{"compound": "A15 V3Sn", "space_group": "Pm-3n, #223", "method": "RPBE", "net magnetic moment μ [μ_B/atom]": 0.00}
{"compound": "spinel MnV2O4", "method": "BEEF-vdW", "net magnetic moment μ [μ_B/atom]": 0.14, "experiment": "saturation moment per atom = 0.3 μB (spinel)"}